DFT results

When a Si atom (in H8NSi3; bonded to 3 H and N; Si-N 1.70 Å) of reacted trisilylamine (split into H8NSi3 (on Si) and H (on Si)) on clean Si(100)-p(2×2) surface with asymmetric dimers (surface concentration Γ = 0.85 nm⁻²) is calculated with HSE06 ΔSCF on r2SCAN+rVV10 geometries (remark: its lab check passed, but had no case like this; other products may be lower), the core-level Si 2p3/2 binding energy (from the vacuum level of the adsorbate-free surface, calibrated to one measured line) is 106.69 eV and the core-level Si 2p3/2 binding-energy shift (relative to the substrate's own line) is 2.40 eV.